Calculated properties

## Bi₂O₅S (P1, No. 1)
r2SCAN results
remark: signs depend on the cell's orientation
piezoelectric tensor component e21: 1.19 C/m2
piezoelectric tensor component e22: 3.18 C/m2
piezoelectric tensor component e23: 0.78 C/m2
piezoelectric tensor component e24: 0.00 C/m2
piezoelectric tensor component e25: -0.29 C/m2
piezoelectric tensor component e26: -0.33 C/m2

## MoIn₃O₇ (P2₁, No. 4)
r2SCAN+U and HSE06 results
remark: signs depend on the cell's orientation
piezoelectric tensor component e34: -0.34 C/m2
piezoelectric tensor component e36: -0.19 C/m2